Computed values

ZrGeO4 (zirconium germanate) in I4_1/amd / rigid-ion Morse (force field) / shear modulus (Hill average) 73.34 GPa / Young's modulus (Hill average) 199.2 GPa / elastic constant C11 426.8 GPa / elastic constant C12 164.8 GPa / elastic constant C13 132.4 GPa / elastic constant C33 394.1 GPa
Zr2SiGeO8 in I-4m2 / PBEsol / shear modulus (Hill average) 91.47 GPa / Young's modulus (Hill average) 240.2 GPa / energy of mixing from ZrSiO4 and ZrGeO4 in the I41/amd structure 6.626 meV/atom / Poisson's ratio (Hill average) 0.313 / longitudinal speed of sound in a polycrystal 8.193 km/s / transverse speed of sound in a polycrystal 4.274 km/s
K5LiSb2 in R-3m / BEEF-vdW / shear modulus (Hill average) 4.35 GPa / Young's modulus (Hill average) 11.71 GPa / elastic constant C11 25.54 GPa / elastic constant C12 10.66 GPa / elastic constant C13 2.78 GPa / elastic constant C33 29.67 GPa
Sc4Co2Au in R-3m / PET-OMat-S (machine-learned potential) / shear modulus (Hill average) 31.17 GPa / Young's modulus (Hill average) 83.99 GPa / elastic constant C11 128.8 GPa / elastic constant C12 79.03 GPa / elastic constant C13 71.16 GPa / elastic constant C33 124.7 GPa